* SnS2 in P-6m2, no. 187: HSE06+D3(BJ) (remark: doubtful) 589 nm extinction coefficient 0.201
* CrRuFeAl in F-43m, no. 216: r²SCAN (remark: doubtful: two programs disagree under PBEsol) 589 nm extinction coefficient 4.123, 193 nm extinction coefficient 2.093
* HfPt2Se6 in C2/m, no. 12: MGGAC (remark: doubtful) 589 nm extinction coefficient 1.172
* InGa3PSb3 in Amm2, no. 38, +1.5% (100) biaxial strain: GGA-PBEsol (remark: doubtful) 589 nm extinction coefficient 1.625
* In3GaAs3Bi in P4/mmm, no. 123: BEEF-vdW (remark: doubtful) 589 nm extinction coefficient 5.343
* Nb4O5 in P42/nmc, no. 137: GGA-PBEsol (remark: doubtful: two programs disagree under PBEsol) 589 nm extinction coefficient 1.717
* W3MoO12 in I4mm, +2.4% uniaxial strain along [100]: evGW0@r²SCAN (remark: doubtful) 589 nm extinction coefficient 0.203
* Pb3CdSe4 in Amm2: GW (G₀W₀@HSE06) (remark: doubtful) 589 nm extinction coefficient 0.736
* ordered ZnSe0.125Te0.875 in Pmm2, no. 25: BEEF-vdW (remark: doubtful) 589 nm extinction coefficient 0.249, 193 nm extinction coefficient 2.499
* SnAsS3 in C2/m, no. 12: TASK (remark: doubtful) 589 nm extinction coefficient 0.003, RI at 193 nm 1.701
* CuCd2GaS4 in Pmn21, no. 31, in the CuCd2GaSe4 lattice: M11 (remark: doubtful) 589 nm extinction coefficient 0.000
* HfTiP in P-62m, no. 189, +1% [11-20] uniaxial strain: GGA-PBEsol (remark: doubtful: two programs disagree under PBEsol) 589 nm extinction coefficient 3.530
* CuCd2GaTe4 in Pmn21: M11 (remark: doubtful) 589 nm extinction coefficient 0.000
* Lu3ScSb4 in Pm-3m, no. 221, -3% [111] uniaxial strain: rMS-RPBEl (remark: doubtful) 589 nm extinction coefficient 2.093
* PbGe2Si5 in Pmm2, no. 25, P = 2 GPa: r²SCAN+rVV10 (remark: doubtful) 589 nm extinction coefficient 0.725
* Au2HgSiS3Se in Cm: GGA-PBEsol (remark: doubtful: two programs disagree under PBEsol) 589 nm extinction coefficient 0.977
* Xe in P63/mmc, no. 194: DD-r²SCANH 589 nm extinction coefficient 0.000
* Ag3CuS2 in I41/a, no. 88, (001) plane strained biaxially by +1.6%, remaining dimensions unchanged: DD-r²SCANH (remark: doubtful) 589 nm extinction coefficient 0.096
* Mo2TiSe3Te3 in P3m1: r²SCAN+rVV10 (remark: doubtful) 589 nm extinction coefficient 1.694
* Na2TaVS4 in P-62m, no. 189: r²SCAN (remark: doubtful: two programs disagree under PBEsol) 589 nm extinction coefficient 2.073
* Cs3SF in Pm-3m, no. 221: evGW@r²SCAN 589 nm extinction coefficient 0.000
* KBaHgSb in P42/mmc, no. 131: GGA-PBEsol (remark: doubtful) 589 nm extinction coefficient 3.326
* Sr2NiTaO6 in Fm-3m: GGA-PBEsol (remark: doubtful: two programs disagree under PBEsol) 589 nm extinction coefficient 0.398, 193 nm extinction coefficient 1.018
* Ag2Bi2ZrO4Se2 in I4/mmm, no. 139, (001) plane strained biaxially by +1.5%, remaining dimensions unchanged: r²SCAN (remark: doubtful) 589 nm extinction coefficient 0.905